With DFT-r2SCAN, we obtain for RbS3Ta in Cmc21 a mass density of 4.11 g/cm^3, an E_hull (compound itself excluded from the hull) of -33 meV/atom and a cohesive energy of the solid of 4.85 eV atom⁻¹.